Computed values

With r²SCAN+rVV10, we obtain for C4H12Cl2FeO4 [P21/c, monoclinic] an average volume of iron atoms by Bader partitioning of 9.9 Å^3, an average volume of hydrogen atoms by Bader partitioning of 4.6 Å^3, an average volume of carbon atoms by Bader partitioning of 7.6 Å^3, an average volume of oxygen atoms by Bader partitioning of 14.7 Å^3 and an average volume of chlorine atoms by Bader partitioning of 29.5 Å^3.